* amorphous Al2O3 with 7.2 OH per nm², reaction O-[C3H9Si]* + MoO2(acac)2 → O-MoO(acac)2(O[C3H9Si])* (MoO2(acac)2 = bis(acetylacetonato)dioxomolybdenum) at a full inhibitor layer of (dimethylamino)trimethylsilane (bound by SiMe3(NMe2) + H* → SiC3H9* + C2H7N; 2.7 per nm²), 1.11 nm² cell, gas at 10 Pa: transition-state theory on r2SCAN+rVV10 (remark: not checked against measurements; one patch of a glass that a learned potential made; the product can fall back, so it assumes a further step that takes 1 s; the slab has a lower form; with estimated vibrations) log10 of the net rate per site in s⁻¹, ignoring competing reactions (150 °C) -19.9, log10 of the net rate per site in s⁻¹, ignoring competing reactions (250 °C) -19.4, log10 of the net rate per site in s⁻¹, ignoring competing reactions (350 °C) -19.1